Computed values

Compound	Symmetry	Functional	Remark	Formation energy [eV/atom]
HfSe₂	R-3m, No. 166	rev-vdW-DF2	-	-1.34
PbHgTe₂	C2, No. 5	OFR2	doubtful: it includes the strain energy of another functional's geometry	-0.23
LaPt₃B	P4mm, No. 99	PET-OMat-S (machine-learned potential)	-	-0.89
CoNi₂Ga₃	P4/mmm, No. 123	SevenNet-0 (machine-learned potential)	-	-0.35
YCuSTe	R-3m, No. 166	HSE06	doubtful: it includes the strain energy of another functional's geometry	-1.35
Hf3TiRu2	Amm2	rVV10	doubtful: it includes the strain energy of another functional's geometry	-0.43
Al₂B₃N₃P₂	R3m, No. 160	vdW-DF2	-	-0.41
BiCsSe₂	R-3m, No. 166	PET-OMat-S (machine-learned potential)	-	-0.77
Hf₂Zr₄CoSn₂	Amm2, No. 38	rVV10	doubtful: it includes the strain energy of another functional's geometry	-0.34
TaCo₃	I4/mmm, No. 139	r²SCAN	-	-0.01
Hf4MnGa	P4/mcc	LDA	doubtful: it includes the strain energy of another functional's geometry	-0.23
YRhH₆	R-3m, No. 166	SevenNet-0 (machine-learned potential)	-	-0.41
Sc₂NbSb	P4/mmm, No. 123	MS-B86bl	-	-0.34
C2H9N4O4P	Cc	rVV10	-	-0.77
Sr2Rh4NiSn3	P-4m2	MACE-MPA-0 (machine-learned potential)	-	-0.50
WCrO₆	P4/nmm, No. 129	LAK	doubtful: it includes the strain energy of another functional's geometry	-1.81
CoAuCu3In	P3m1	PET-OMat-S (machine-learned potential)	-	0.12
Sr₂UMgO₆	Fm-3m, No. 225	r²SCAN	-	-3.26
MnPtGa₂	P4/mmm, No. 123	LDA	not the ground state; doubtful: it includes the strain energy of another functional's geometry	-0.28
MgCuCl₃	R-3, No. 148	vdW-DF-cx	doubtful: it includes the strain energy of another functional's geometry	-1.46
La₂TiN₂Se₂	I4/mmm, No. 139	PBEsol	-	-1.86
La₃Ag₃Bi₄	I-43d, No. 220	MACE-MPA-0 (machine-learned potential)	-	-0.66
HfMoSn₂S₈	C2/m, No. 12	MACE-MPA-0 (machine-learned potential)	-	-0.69
TaRh	Cmmm	r²SCAN	-	-0.46
MnFe₃PtCo	Pmm2, No. 25	TM	doubtful: it includes the strain energy of another functional's geometry	-0.02
Co₅Ni₂Si₂Ge₂	P3m1, No. 156	PET-OMat-S (machine-learned potential)	-	-0.28
Mg2Rh2Ga3	C2/m	PBEsol	-	-0.54
KOsO₃	Pm-3m, No. 221	PBEsol	-	-1.33
Pt5NiAs	P4/mmm	HSE06	doubtful: it includes the strain energy of another functional's geometry	-0.34
MgAu₂Al	Fm-3m, No. 225	HSE06	-	-0.49
PbSrSTe	R3m	r²SCAN	-	-1.40
Ni₁₂AlP₃	P4/mmm, No. 123	r2SCAN+rVV10	-	-0.32